Simulation summary

crystal & method & remark & work of separation [J/m²] \\
\hline
IrO₂(110) (P4₂/mnm)/GaSe(0001) (P6₃/mmc) interface & r2SCAN+rVV10 & this method failed a lab check: work of separation & 0.405 \\